Computed values

Q: What does DFT (r2SCAN) give for NaAg3HfS4 [P-43m, no. 215]?
A: The orientationally averaged effective hole mass (harmonic average) is 0.765 m_e, the isotropic shear modulus μ (Hill approximation) is 12.61 GPa, the isotropic Young's modulus in the Voigt–Reuss–Hill (VRH) scheme is 33.73 GPa, the elastic constant C11 is 61.99 GPa and the elastic constant C12 is 20.86 GPa.

Q: What does DFT (LDA) give for MgCd3Zn2S6 [P3m1, no. 156]?
A: The orientationally averaged effective hole mass (harmonic average) is 0.472 m_e.

Task: estimate the TM result for K3MnO4 [I-42m, no. 121] (remark: doubtful).
Answer: orientationally averaged effective hole mass (harmonic average) 5.141 m_e

Task: estimate the DFT-PBEsol result for CsLaS2 [R-3m] (+1.6% biaxial strain in the (11-20) plane, other dimensions held) (remark: doubtful).
Answer: orientationally averaged effective hole mass (harmonic average) 0.828 m_e

Q: What does DFT (r2SCAN) give for BaSrCa2P2O [I4mm]?
A: The orientationally averaged effective hole mass (harmonic average) is 0.363 m_e, the isotropic shear modulus μ (Hill approximation) is 39.11 GPa, the isotropic Young's modulus in the Voigt–Reuss–Hill (VRH) scheme is 95.28 GPa, the elastic constant C11 is 123.6 GPa and the elastic constant C12 is 30.91 GPa.

Task: estimate the hybrid DFT (HSE06) result for BaZrSn2O7 [C2, no. 5] (remark: doubtful: two programs disagree under PBEsol).
Answer: orientationally averaged effective hole mass (harmonic average) 1.988 m_e

Task: estimate the WC result for cubic CaSiO3 perovskite [Pm-3m] (-0.75% biaxial strain in the (001) plane).
Answer: orientationally averaged effective hole mass (harmonic average) 0.866 m_e, E(ε) − E(0) 1.366 meV/atom and mean in-plane normal stress in the tension-positive convention -3.121 GPa

Q: What does LAK give for Li2SnGeS4 [Cm, no. 8] (-0.5% biaxial strain in the (100) plane) (remark: doubtful)?
A: The orientationally averaged effective hole mass (harmonic average) is 0.719 m_e.